{"formula": "the gas-phase dissociative electron attachment e⁻ + FeCpCl(CO) → FeCl(CO) + Cp⁻", "xc": "B2GP-PLYP-D3(BJ)//ωB97X-D3(BJ)", "remark": "not checked against measurements; a ground state's spin is unsure; spin-contaminated", "thermochemical threshold at 0 K [eV]": 0.94}